Calculated properties

monoclinic Mn6N [C2/m], neutral N interstitial, 28-atom cell
functional: r2SCAN
largest shift of a host atom: 0.132 Å